First-principles data

bare ruthenium(0001), reaction HfCp(NMe2)3 → C11H22HfN3* + H* (by C-H scission; HfCp(NMe2)3 = (cyclopentadienyl)tris(dimethylamido)hafnium) at a full inhibitor layer of pyridine (bound by pyridine → pyridine*; 2.5 per nm²), less one molecule per cell,, surface cell area 1.57 nm², p = 10 Pa by transition-state theory on rev-vdW-DF2//r2SCAN+rVV10 (remark: not checked against measurements; assumes that the H is carried off; with estimated vibrations) => log10 of the net rate per site in s⁻¹, ignoring competing reactions (150 °C) 4.1, log10 of the net rate per site in s⁻¹, ignoring competing reactions (250 °C) 3.8, log10 of the net rate per site in s⁻¹, ignoring competing reactions (350 °C) 2.5
amorphous indium-zinc oxide (1:3 In:Zn), O atom (bonded to 1 In and 3 Zn; 3.78 Å from the defect) at an O vacancy (charge 0; the missing O was bonded to 3 In and 1 Zn; nearest metals In at 2.0 Å, In at 2.0 Å, In at 2.7 Å, Zn at 2.7 Å and Zn at 2.9 Å) by r²SCAN (remark: such values missed their lab check; a learned potential made the glass; it may ionize in a larger cell) => quadrupole coupling C_Q of ¹⁷O 2.92 MHz, field-gradient asymmetry η 0.43
(101) surface of α-cristobalite SiO2 with a single-silanol density of 4.9 nm⁻², C atom (in C8H19N2OW; bonded to N and 3 C; one of 2 alike) of the adsorbed product of the step O-W(NtBu)2(NMe2)* + H2O → O-W(NtBu)2(OH)* + HNMe2 (earlier: W(NtBu)2(NMe2)2 binds at O-H and loses NMe2 as HNMe2), adsorption density 0.61 nm⁻² by r2SCAN ΔSCF on r2SCAN+rVV10 geometries (remark: not checked against measurements; the product may have lower forms) => core-level C 1s binding-energy shift (relative to C bonded to N and 3 C in gaseous W(NtBu)2(NMe2)2) 0.16 eV, initial-state part of the C 1s shift (relative to C bonded to N and 3 C in gaseous W(NtBu)2(NMe2)2) 0.57 eV, final-state (screening) part of the C 1s shift (relative to C bonded to N and 3 C in gaseous W(NtBu)2(NMe2)2) -0.41 eV
amorphous InGaZnO4 of low density (5.24 g/cm³), Zn atom (bonded to 4 O; 3.30 Å from the defect) at an O vacancy holding one H (charge -1; as H on metal; the missing O was bonded to 2 Ga and 1 Zn; nearest metals Ga at 1.7 Å, Ga at 1.8 Å, Zn at 3.1 Å, Zn at 3.3 Å and In at 3.4 Å) by r²SCAN (remark: not checked against measurements; a learned potential made the glass; metals trap two of the electrons, and in HSE06 such forms are almost never as stable as charge +1; without the cell's charged background, about 0.2 eV higher per unit of positive charge; with the core hole its sign may differ) => initial-state Zn 1s binding-energy shift (relative to its element's mean in the defect-free film) -0.12 eV, initial-state Zn 1s binding-energy shift (relative to the same atom without the defect) -0.04 eV
(CH3)3CNH2 adsorbed on the Si-terminated (10-11) surface of hexagonal MoSi2 by detailed balance with unit sticking on rev-vdW-DF2 (remark: this method missed its lab check on binding energies) => log10 of the desorption rate constant in s⁻¹ (200 °C) 5.4, log10 of the desorption rate constant in s⁻¹ (300 °C) 7.5, log10 of the desorption rate constant in s⁻¹ (400 °C) 8.9
4H-SiC, Ta interstitial, 4H polytype, charge 0, spin 1/2, about C3v symmetry, nucleus: Si with 4 C at 1.78 to 2.01 Å and 1 Ta at 2.25 Å, 2.25 Å from the atom with the most spin, mean of 3 alike by r2SCAN on HSE06 geometries (remark: the isotropic part lacks core polarization) => isotropic ²⁹Si hyperfine coupling a 8.61 MHz, axial ²⁹Si hyperfine coupling b (A∥ = a + 2b) -2.06 MHz
intermediate in the aqueous cleavage of the Si-Si bond of SiH3-SiH3 (a cluster model of silicon) by HF, 3 further explicit waters, etchant at 1 mol/L, associative path; at this point: adduct by B3LYP-D4/C-PCM => Si-Si distance (bond to the leaving group) 2.343 Å, Si-F distance (new bond) 1.923 Å, angle between the new bond and the bond to the leaving group 93 degrees
pair of neutral Mo and Ta atoms in vacuum, lowest potential curve found, separated-atom asymptote set to zero by scalar-relativistic r2SCAN (remark: not checked against measurements) => interaction energy (0.8 Å apart) 603.7 eV, interaction energy (0.9 Å apart) 355.6 eV, interaction energy (1 Å apart) 210.6 eV
free-standing wurtzite (P6_3mc) GaN(0001) slab with 10 cation layers, 2×2 in-plane cell, positive termination decorated with F⁻ and negative termination with H⁺, 3 of each per 35 Å² by r2SCAN+rVV10 (remark: not checked against measurements) => surface energy (mean of both faces, relative to the crystal and free HF at 0 K) 0.3 J/m2, energy relative to the bulk wurtzite (P63mc) phase and free HF at 0 K 28.1 meV per cation, energy change from the bare film (per pair of charges put on the faces, taking up HF, negative if favorable) -4.839 eV
monoclinic HfO2 in No. 14, substitutional Au on the Hf site, charge +1, atom: O with 3 Hf at 2.06 to 2.12 Å, 2.8 Å from the defect by HSE06 ΔSCF on r2SCAN geometries (remark: such values missed their lab check) => core-level O 1s binding-energy shift (relative to the same site in the perfect crystal) -0.54 eV, core-level O 1s binding-energy shift (relative to the mean over O's sites in the perfect crystal) -0.28 eV
amorphous InGaZnO_x (In/Ga/Zn molar ratio 3/1/2), Zn atom (neighbours O at 1.96, 1.96, 1.98 and 2.08 Å; nearest metal In at 2.88 Å; 2.36 Å from the defect) at interstitial H (charge +1; as a hydroxyl; nearest metals Zn at 2.3 Å, Zn at 2.4 Å, In at 2.6 Å, In at 2.6 Å and In at 2.8 Å) by LAK ΔSCF on r2SCAN geometries (remark: not checked against measurements; a learned potential made the glass; without the cell's charged background, about 0.2 eV higher per unit of positive charge) => core-level Zn 2p binding-energy shift (relative to its element's mean in the defect-free film) -0.22 eV
clean (110) surface of molybdenum, C atom (bonded to H, 2 C and Mo, and to Mo of the surface; C-C 1.44 to 1.48 Å, C-Mo 2.40 Å, C-surface Mo 2.55 Å; one of 2 alike) of intact adsorbed Mo(C6H6)2, adsorption density 0.89 nm⁻² by PBEsol ΔSCF on r2SCAN+rVV10 geometries (remark: not checked against measurements; partly dissociated, with a bond stretched by over 18%; at best metastable, as a reacted form is lower) => core-level C 1s binding-energy shift (relative to C bonded to H, 2 C and Mo in gaseous Mo(C6H6)2, after adding the adsorbate-free surface's work function) -0.76 eV
amorphous In-Zn oxide (In:Zn = 1:1), O atom (bonded to 4 In; 2.59 Å from the defect) at an O vacancy (charge +2; the missing O was bonded to 4 In; nearest metals In at 2.3 Å, In at 2.3 Å, In at 2.3 Å, In at 2.5 Å and In at 3.3 Å) by r²SCAN (remark: not checked against measurements; a learned potential made the glass; the structure isn't a minimum in HSE06; includes a lasting rearrangement of the glass; without the cell's charged background, about 0.2 eV higher per unit of positive charge; with the core hole its sign may differ) => initial-state O 1s binding-energy shift (relative to its element's mean in the defect-free film) 0.10 eV, initial-state O 1s binding-energy shift (relative to the same atom without the defect) 0.35 eV
additional cobalt atom in the amorphous TiO2 matrix, net charge +2, mean of the cells by r²SCAN (remark: not checked against measurements; a learned potential made the glass; a saddle is unconfirmed) => barrier to migrate 10 Å from its lowest site 2.06 eV
the gas-phase reaction Al(CH3CH(CH2)CH3)2(acac) → Al(CH3C(O)CHC(CH2)O)(CH3CH(CH2)CH3) + CH3CH(CH3)CH3, acac: acetylacetonate by CCSD(T)//PBE0-D3(BJ) (remark: not checked against measurements) => reaction enthalpy at 298 K 81.0 kJ/mol
the aqueous cleavage of the Si-N bond of Si(NHSiH3)F2-NHSiH3 (a cluster model of silicon nitride) by HF with H3O⁺, 3 further explicit waters, etchant at 1 mol/L, its parts already together, associative path by ωB97M-V/C-PCM//B3LYP-D4 (remark: this method missed its lab check; in ωB97M-V/SMD it lies below a neighboring minimum, so is no barrier from that side) => Gibbs energy of the second transition state relative to the separated reactants (H transfer, 25 °C) 40.2 kJ/mol, Gibbs energy of the fourth transition state relative to the separated reactants (Si-O forms, 25 °C) -24.2 kJ/mol
pair of neutral Ge and Rb atoms in vacuum, lowest potential curve found, separated-atom asymptote set to zero by scalar-relativistic r2SCAN (remark: not checked against measurements) => interaction energy (1.3 Å apart) 44.84 eV, interaction energy (1.4 Å apart) 30.63 eV, interaction energy (1.5 Å apart) 21.02 eV, interaction energy (1.6 Å apart) 14.48 eV, interaction energy (1.8 Å apart) 6.916 eV, interaction energy (2 Å apart) 3.226 eV
pair of neutral Se and Y atoms in vacuum, lowest-energy state found, zero impact parameter, as a function of c.m. collision energy by scalar-relativistic LDA (remark: not checked against measurements) => distance of closest approach (at 1 eV) 1.797 Å, distance of closest approach (at 3 eV) 1.744 Å, distance of closest approach (at 10 eV) 1.614 Å, distance of closest approach (at 30 eV) 1.407 Å, distance of closest approach (at 100 eV) 1.121 Å, distance of closest approach (at 300 eV) 0.860 Å
amorphous InGaZnO_x (In/Ga/Zn molar ratio 1/1/4), O atom (neighbours Zn at 1.91 Å (which has 3 O), Zn at 1.96 Å (4 O), Zn at 1.98 Å (4 O), Zn at 2.02 Å (4 O); 2.9 Å from the defect) at an O vacancy (charge +2; the missing O was bonded to 1 In, 1 Ga and 1 Zn; nearest metals In at 2.2 Å, Zn at 2.3 Å, Ga at 2.8 Å, Zn at 3.1 Å and Zn at 3.4 Å), 1 eV broadening, energies calibrated against the measured ZnO peak by r2SCAN with half a core hole (remark: not checked against measurements; a learned potential made the glass) => peak cross-section of the O K-edge absorption (the only peak) 1.32 Mb
aqueous reaction HF + H8O12Si4 (SMILES O[Si]1(O)O[Si](O)(O)O[Si](O)(O)O[Si](O)(O)O1) → Si(OH)3(OSi(OH)2(OSi(OH)2(OSiF(OH)2))), undissociated solutes at 1 mol L⁻¹ in pure water, no explicit solvent molecules by r2SCAN-D4/SMD//B3LYP-D4 (remark: checked against only a few measurements; the continuum hydrates HF too weakly) => Gibbs energy of reaction at 25 °C -22.0 kJ/mol
polar o-phase (Pca21) Hf0.5Zr0.5O2 (001) layer between two grounded Si-terminated MoSi2 (001) contacts, 8 cation planes thick, ordered alloy, tetragonal MoSi2 strained to fit the film, abrupt single-domain model, polarization counted from cubic fluorite, polarized from bottom to top, with one O vacancy in the outermost layer at the bottom interface, one per 53 Å², neutral cell, planes counted from the interface that the polarization points away from by r2SCAN+rVV10 (remark: not checked against measurements) => out-of-plane polar cation-anion offset in cation plane 2 0.33 Å, out-of-plane polar cation-anion offset in cation plane 3 0.34 Å, out-of-plane polar cation-anion offset in cation plane 4 0.34 Å, out-of-plane polar cation-anion offset in cation plane 5 0.34 Å, out-of-plane polar cation-anion offset in cation plane 6 0.35 Å, out-of-plane polar cation-anion offset in cation plane 7 0.36 Å
cubic NiAs2, r²SCAN geometry by r²SCAN => ballistic conductance per area (across the (001) plane) 0.209 ×10¹⁵ S/m², ballistic conductance per area (across the (110) plane) 0.207 ×10¹⁵ S/m², ballistic conductance per area (across the (111) plane) 0.206 ×10¹⁵ S/m²
amorphous Al2O3 with 7.2 OH per nm², surface Al atom (bonded to 4 O; 2.9 Å below the adsorbate-free surface's top heavy atom) beside reacted CF2 (turned into CH2F2O (with H2O from the slab, with no bond to the surface)), coverage 0.90 per nm² by HSE06 ΔSCF on r2SCAN+rVV10 geometries (remark: its lab check passed, but had no case like this; one small patch, and a learned potential made the glass; the surface is metastable, as it has a lower form; other products may be lower) => core-level Al 2p3/2 binding-energy shift (relative to the substrate's own line) 0.35 eV
surface reaction CCHCHCCC_ads → CCHCHC_ads + C2_ads at the Al/Ir-terminated (110) surface of IrAl by optB88-vdW//rev-vdW-DF2 (remark: not checked against measurements) => reaction energy (each species adsorbed separately) 0.24 eV